When the gas-phase dissociative ionization e⁻ + GaCp3 → GaCp2⁺ + Cp + 2 e⁻ is calculated with ωB97M-V//ωB97X-D3(BJ) (remark: not checked against measurements), the thermodynamic threshold energy at 0 K is 8.21 eV.
When the gas-phase ion-pair formation e⁻ + Y(NMe2)2(OH) → Y(NMe2)2⁺ + OH⁻ + e⁻ is calculated with CCSD(T)//ωB97X-D3(BJ) (remark: not checked against measurements), the thermodynamic threshold energy at 0 K is 8.86 eV.
When the gas-phase dissociative electron attachment e⁻ + La(NH2)(OEt)2 → La(NH2)(OEt) + OEt⁻ is calculated with B2GP-PLYP-D3(BJ)//ωB97X-D3(BJ) (remark: not checked against measurements), the thermodynamic threshold energy at 0 K is 3.07 eV.
We ran CCSD(T)//ωB97X-D3(BJ) on the gas-phase dissociative electron attachment e⁻ + GaBr3(NHMe2) → GaBr3⁻ + HNMe2 (remark: not checked against measurements) and found that its thermodynamic threshold energy at 0 K is -0.36 eV.
We ran CCSD(T)//ωB97X-D3(BJ) on the capture of a free electron by vapor-phase Fe(CO)(NO)₂ with dissociation to Fe(CO)(NO)⁻ + NO (remark: not checked against measurements) and found that its thermodynamic threshold energy at 0 K is 0.66 eV.
When the gas-phase ion-pair formation e⁻ + IrCp(CO)(thf) → Ir(CO)(thf)⁺ + Cp⁻ + e⁻ (thf: tetrahydrofuran) is calculated with B2GP-PLYP-D3(BJ)//ωB97X-D3(BJ) (remark: not checked against measurements), the thermodynamic threshold energy at 0 K is 8.62 eV.
We ran PBE0-D3(BJ)//ωB97X-D3(BJ) on the gas-phase dissociative electron attachment e⁻ + AsMe2(NEt2) → AsMe(NEt2)⁻ + CH3 (remark: not checked against measurements) and found that its thermodynamic threshold energy at 0 K is 1.88 eV.
When the gas-phase dissociative electron attachment e⁻ + Y(NMe2)2(OH) → Y(NMe2)2 + OH⁻ is calculated with ωB97M-V//ωB97X-D3(BJ) (remark: not checked against measurements), the thermodynamic threshold energy at 0 K is 3.74 eV.
We ran B2GP-PLYP-D3(BJ)//ωB97X-D3(BJ) on the gas-phase dissociative electron attachment e⁻ + HfCl4(NCMe) → HfCl3(NCMe) + Cl⁻ (NCMe: acetonitrile) (remark: not checked against measurements) and found that its thermodynamic threshold energy at 0 K is 1.14 eV.
We ran B2GP-PLYP-D3(BJ)//ωB97X-D3(BJ) on the gas-phase dissociative electron attachment e⁻ + Hf(iPr)(NMe2)3 → Hf(iPr)(NMe2)2 + NMe2⁻ (remark: not checked against measurements) and found that its thermodynamic threshold energy at 0 K is 3.90 eV.
We ran B2GP-PLYP-D3(BJ)//ωB97X-D3(BJ) on the gas-phase dissociative ionization e⁻ + NbCl4(OiPr) → NbCl4⁺ + OiPr + 2 e⁻ (remark: not checked against measurements) and found that its thermodynamic threshold energy at 0 K is 11.28 eV.
When the gas-phase ion-pair formation e⁻ + InMe(OtBu) → InMe⁺ + OtBu⁻ + e⁻ is calculated with CCSD(T)//ωB97X-D3(BJ) (remark: not checked against measurements), the thermodynamic threshold energy at 0 K is 7.54 eV.
When the gas-phase dissociative electron attachment e⁻ + Co(CO)2(NO)(SMe2) → Co(CO)(NO)(SMe2)⁻ + CO is calculated with r2SCAN-D4//ωB97X-D3(BJ) (remark: not checked against measurements), the thermodynamic threshold energy at 0 K is 0.98 eV.
When the gas-phase dissociative ionization e⁻ + Mg(NH2)(NHtBu) → Mg(NHtBu)⁺ (rearranged) + NH2 + 2 e⁻ is calculated with CCSD(T)//ωB97X-D3(BJ) (remark: not checked against measurements), the thermodynamic threshold energy at 0 K is 10.23 eV.
When the gas-phase ion-pair formation e⁻ + YCp2H → YCp2⁺ + H⁻ + e⁻ is calculated with B2GP-PLYP-D3(BJ)//ωB97X-D3(BJ) (remark: not checked against measurements), the thermodynamic threshold energy at 0 K is 7.34 eV.
We ran CCSD(T)//ωB97X-D3(BJ) on the gas-phase dissociative ionization e⁻ + TiCp(NMe2) → Ti(NMe2)⁺ + Cp + 2 e⁻ (remark: not checked against measurements) and found that its thermodynamic threshold energy at 0 K is 10.54 eV.
When the gas-phase dissociative ionization e⁻ + Si(NMe2)3(NEtMe) → Si(NMe2)2(NEtMe) + NMe2⁺ (rearranged) + 2 e⁻ is calculated with r2SCAN-D4//ωB97X-D3(BJ) (remark: not checked against measurements), the thermodynamic threshold energy at 0 K is 9.82 eV.
We ran PBE0-D3(BJ)//ωB97X-D3(BJ) on the gas-phase dissociative ionization e⁻ + AlMe2(hmds) → AlMe(hmds)⁺ (rearranged) + CH3 + 2 e⁻ (hmds: bis(trimethylsilyl)amido) (remark: not checked against measurements) and found that its thermodynamic threshold energy at 0 K is 8.79 eV.
We ran CCSD(T)//ωB97X-D3(BJ) on the gas-phase dissociative ionization e⁻ + Ta(NEt)Cl3 → Ta(NEt)Cl2 + Cl⁺ + 2 e⁻ (remark: not checked against measurements) and found that its thermodynamic threshold energy at 0 K is 17.77 eV.
We ran B2GP-PLYP-D3(BJ)//ωB97X-D3(BJ) on the gas-phase dissociative ionization e⁻ + Co(EtCp)(OH) → Co(EtCp) + OH⁺ + 2 e⁻ (remark: not checked against measurements) and found that its thermodynamic threshold energy at 0 K is 16.87 eV.
We ran ωB97M-V//ωB97X-D3(BJ) on the gas-phase dissociative electron attachment e⁻ + SiCpH3 → SiCpH2⁻ + H (remark: not checked against measurements) and found that its thermodynamic threshold energy at 0 K is 2.25 eV.
We ran r2SCAN-D4//ωB97X-D3(BJ) on the gas-phase ion-pair formation e⁻ + Sb(SiMe3)Cl2 → Sb(SiMe3)Cl⁺ (rearranged) + Cl⁻ + e⁻ (remark: not checked against measurements) and found that its thermodynamic threshold energy at 0 K is 7.10 eV.
When the gas-phase ion-pair formation e⁻ + Co(CO)(NO)(CNMe) → Co(CO)(CNMe)⁺ + NO⁻ + e⁻ (CNMe: methyl isocyanide) is calculated with CCSD(T)//ωB97X-D3(BJ) (remark: not checked against measurements; some of this molecule's thresholds have a large triples correction), the thermodynamic threshold energy at 0 K is 7.82 eV.
We ran CCSD(T)//ωB97X-D3(BJ) on the gas-phase ion-pair formation e⁻ + Co(EtCp)H → CoH⁺ + EtCp⁻ + e⁻ (remark: not checked against measurements) and found that its thermodynamic threshold energy at 0 K is 9.83 eV.
We ran PBE0-D3(BJ)//ωB97X-D3(BJ) on the gas-phase ion-pair formation e⁻ + WCl5(SMe) → WCl5⁻ + SMe⁺ (rearranged) + e⁻ (remark: not checked against measurements) and found that its thermodynamic threshold energy at 0 K is 6.16 eV.
We ran B2GP-PLYP-D3(BJ)//ωB97X-D3(BJ) on the gas-phase ion-pair formation e⁻ + Sb(NEtMe)2(OH) → Sb(NEtMe)(OH)⁻ + NEtMe⁺ (rearranged) + e⁻ (remark: not checked against measurements) and found that its thermodynamic threshold energy at 0 K is 6.55 eV.
When the gas-phase dissociative ionization e⁻ + TiPh(OMe)3 → TiPh(OMe)2⁺ (rearranged) + OCH3 + 2 e⁻ is calculated with PBE0-D3(BJ)//ωB97X-D3(BJ) (remark: not checked against measurements), the thermodynamic threshold energy at 0 K is 10.42 eV.
We ran ωB97M-V//ωB97X-D3(BJ) on the gas-phase dissociative ionization e⁻ + SiEt(NMe2)3 → SiEt(NMe2)2 + NMe2⁺ (rearranged) + 2 e⁻ (remark: not checked against measurements) and found that its thermodynamic threshold energy at 0 K is 10.00 eV.
When dissociative electron ionisation of isolated Cr(C₂H₄)(CO)₅ (products: Cr(C₂H₄)(CO)₄, CO⁺, 2 e⁻) is calculated with PBE0-D3(BJ)//ωB97X-D3(BJ) (remark: not checked against measurements), the thermodynamic threshold energy at 0 K is 15.45 eV.
When the gas-phase dissociative electron attachment e⁻ + CoCp(CO)(CNMe) → Co(CO)(CNMe)⁻ + Cp (CNMe: methyl isocyanide) is calculated with ωB97M-V//ωB97X-D3(BJ) (remark: not checked against measurements; the double hybrid and the other functionals disagree; a ground state's spin is unsure; spin-contaminated), the thermodynamic threshold energy at 0 K is 2.66 eV.
We ran r2SCAN-D4//ωB97X-D3(BJ) on the gas-phase dissociative electron attachment e⁻ + NiF(iPr-amd) → Ni(iPr-amd) + F⁻ (iPr-amd: N,N'-diisopropylacetamidinato) (remark: not checked against measurements) and found that its thermodynamic threshold energy at 0 K is 2.01 eV.
We ran ωB97M-V//ωB97X-D3(BJ) on the gas-phase dissociative electron attachment e⁻ + ScCl3(SMe2) → ScCl2(SMe2)⁻ (as loosely held pieces) + Cl (remark: not checked against measurements) and found that its thermodynamic threshold energy at 0 K is 4.67 eV.